formula & space group & case & functional & defect formation energy [eV] \\
\hline
NbRu2Fe & Fm-3m & neutral Ru vacancy, 32-atom cell, from the pure elements & DFT (r2SCAN) & 2.12 \\